Calculated properties

Formula, Symmetry, System, Method, Remark, Work function [eV]
(112̄0) Sn₄SbP₂ surface, "R3̄m, #166", 10.2 Å thick film, HISS, -, 4.41
(112̄0) CaSn₂ surface, "R3̄m, #166", 11.1 Å thick film, MS0, -, 3.87
MnPd3Al4, P4/mmm, "(110) surface, 8.4 Å film", HSE, doubtful, 4.70
(010) ordered Hf₀.₅Zr₀.₃₇₅Ti₀.₁₂₅ surface, "Pmn2₁, #31", 12.6 Å thick film, r2SCAN+SOC, -, 3.15
Bi₄Sb₂SeTe₈, -, "neutral antisite Se on the Sb sublattice in a sheet, 30-atom supercell", GGA-PBEsol, doubtful, 4.86
(101̄1) Au₄InGa₂ surface, "R3̄m, #166", 10.9 Å thick film, GGA-PBEsol, -, 4.55
MgSc2B6, P6/mmm, "(10-10) surface, 18.6 Å film", vdW-DF-cx, -, 3.84
Y3CoAl3Sn2, P-62m, "(10-10) surface, 6.2 Å film", r²SCAN, -, 3.72